Formula, Symmetry, Method, Distance between nearest carbon atoms [Å], Re–C nearest-neighbor distance [Å], Ce–C nearest-neighbor distance [Å]
Ce12Re5C15, P-62m, r²SCAN, 1.35, 1.92, 2.45